The neutral indium vacancy (VIn) (site 1 of 3) in intermetallic Y2AuIn8 (P4/mmm, tetragonal) (33 atoms per supercell) was studied in r2SCAN+D3(BJ)-ATM, where its density of states within about 0.4 eV of the Fermi level equals 0.371 states/eV per atom.
Substitutional indium on the zinc site (InZn) (next to 8 Hf, 1 Pt and 5 Zn) in intermetallic Hf5PtZn4 (P4/mmm, tetragonal) (1 of 16 replaced) was studied in HISS, where its density of states within about 0.4 eV of the Fermi level equals 0.407 states/eV per atom.
Within LDA, substitutional cobalt on the ruthenium site (CoRu) in intermetallic ScRuAl5 (P4/mmm, tetragonal) (1 of 4 replaced) is found to have a density of states within about 0.4 eV of the Fermi level of 0.363 states/eV per atom.
Within PBEsol, Cs substituting for Ba (site 2 of 2) in Ba6NO3F2 (C2/m) (1 in 18) is found to have a density of states within about 0.4 eV of the Fermi level of 0.160 states/eV per atom.